the second intermediate along the reaction coordinate for Zr–O cleavage by HF2⁻ in water (ZrO2 modeled as a Zr(OH)3-OZr(OH)3 cluster) (1 further explicit water, etchant at 1 mol/L, a path on which the metal first binds the new group; at this point: with the bond whole and a new group other than water on the metal) was studied in B3LYP-D4/C-PCM, where its Zr–O(leaving group) distance equals 2.035 Å. the second transition state for Zr–O bond cleavage in Zr(OH)F2-OZr(OH)3 (ZrO2 cluster model) by HCl in aqueous solution (3 further explicit waters, etchant at 1 mol/L, its parts already together, a path on which the metal first binds the new group; at this point: Zr-O breaks) was studied in B3LYP-D4/C-PCM, where its Zr–O(leaving group) distance equals 3.364 Å and its imaginary-mode frequency ν_i (magnitude) equals 65 cm-1. Within B3LYP-D4/C-PCM, the first-formed intermediate in the aqueous reaction of HF2⁻ with the ZrO2 model cluster Zr(OH)3-OZr(OH)3 that breaks the zirconium–oxygen bond (6 further explicit waters, etchant at 1 mol/L, a path on which the metal first binds the new group; at this point: with the bond whole and a new group other than water on the metal) is found to have a Zr–O(leaving group) distance of 2.160 Å, a new-bond length d(Zr–F) of 2.063 Å and an angle between the newly formed bond and the leaving-group bond of 87 degrees. Within B3LYP-D4/C-PCM, the first transition state in the aqueous cleavage of the Zr-O bond of Zr(OH)3-OZr(OH)3 (a cluster model of ZrO2) by HF (2 further explicit waters, etchant at 1 mol/L, a path on which the metal first binds the new group; at this point: Zr-F forms) is found to have a Zr–O(leaving group) distance of 1.958 Å, an imaginary-mode frequency ν_i (magnitude) of 99 cm-1, an incipient Zr–F bond length of 3.157 Å and a ∠(forming bond, bond to LG) of 78 degrees.